First-principles data

## trigonal Rb2RhF6 [#164], neutral Li_i defect, 27-atom simulation cell
DFT (r2SCAN) results
largest shift of a host atom: 0.111 Å

## monoclinic Sn3Ge2 [#5]
hybrid DFT (HSE06) results
density of states within about 0.4 eV of the Fermi level: 0.051 states/eV per atom

## monoclinic CsRb3Li2Sb2 [#6]
DFT (r2SCAN) results
remark: doubtful
hole mass (harmonic mean over directions): 2.540 m_e

## HfZr2S3Se3 [R3], sheet, 3 layers
HSE06+D3 results
remark: doubtful
electron affinity: 5.11 eV

## Zr4CN3 [P4/mmm], Ge substituting for C, 1 in 4
SevenNet-0 (machine-learned potential) results
substitution energy: 3.73 eV

## NiAs-type AlP [P63/mmc], Pd substituting for Al, 1 in 24
hybrid DFT (HSE06) results
substitution energy: 0.53 eV

## chalcopyrite AgGaS2, Lu_Ag defect, 1 out of 10
SevenNet-l3i5 (machine-learned potential) results
substitution energy: -2.73 eV

## tetragonal Ca6MgGa [#139], neutral V_Mg defect, 32 atoms per supercell, pure elements as reference
MACE-MPA-0 (machine-learned potential) results
formation energy: 0.30 eV

## Hf4InC2As [P-6m2], (11-20) surface, 8.3 Å film
hybrid DFT (HSE06) results
work function: 3.55 eV

## ThFeH6 [R-3m], neutral Th vacancy, 32-atom cell
DFT (r2SCAN) results
calculated widest gap near the Fermi level: 1.013 eV
calculated gap between filled and empty levels: 1.013 eV

## orthorhombic Hf6Co4Si3Ge3 [#38]
SevenNet-0 (machine-learned potential) results
formation energy: -0.78 eV/atom

## orthorhombic TaNbCo [#69], (110) slab, 8.5 Å thick
r2SCAN+rVV10 results
work function: 4.26 eV

## Sn2Pt3S3Se7 [P3m1], neutral Pt vacancy (site 1 of 3), 45-atom cell, from the pure elements
OFR2 results
remark: doubtful: it includes the strain energy of another functional's geometry
formation energy: 3.79 eV

## hexagonal YPtNi [#189], (10-10) slab, 11.7 Å thick
DFT (r2SCAN) results
surface energy: 1.70 J/m2

## rhombohedral BaTi4S8 [#166], Se_S defect (site 1 of 2), doped with 12.5% selenium
BLYP results
density of states within about 0.4 eV of the Fermi level: 0.574 states/eV per atom

## monoclinic Ga2NAs [#8], neutral V_Ga defect (next to 2 As and 2 N), 32-atom simulation cell
DFT (r2SCAN) results
mean outward shift of the defect site's first shell of neighbours: 0.160 Å
largest shift of a host atom: 0.873 Å

## orthorhombic Ga3AlSb4 [#20], neutral V_Ga defect (site 1 of 2), 32 atoms per supercell, pure elements as reference
DFT-PBEsol results
remark: doubtful
formation energy: 2.25 eV

## L12 Ni3In
DFT (LDA) results
density of states within about 0.4 eV of the Fermi level: 1.191 states/eV per atom
largest spin moment on one atom: 0.218 μB

## monoclinic Sb4SeS2Te3 [#8]
PET-OMat-S (machine-learned potential) results
remark: doubtful: it includes the strain energy of another functional's geometry
energy of mixing from Sb4Se3Te3 and Sb4S3Te3 in the R3m structure: 1.095 meV/atom

## kotulskite (PdTe) [P63/mmc], Li substituting for Pd, 1 in 16
vdW-DF3-opt1 results
substitution energy: -0.93 eV

## tetragonal Hf3Ru2Pd [#123], (101) slab, 12.1 Å thick
DFT (r2SCAN) results
mean distance to the nearest neighbour: 2.700 Å
distance between the film's outermost nuclei: 10.77 Å
shortest distance between two atoms: 2.564 Å

## BaLaTe2 [R-3m], Se substituting for Te, 1 in 14
r2SCAN+SOC results
substitution energy: -0.56 eV

## SrLaZn2Si2 [P-3m1]
PET-OMat-S (machine-learned potential) results
bulk modulus: 61 GPa

## NaBa4CuC2O10 [I-42m], neutral O vacancy (site 1 of 3), 36-atom cell
MS-B86bl results
calculated gap between filled and empty levels: 0.777 eV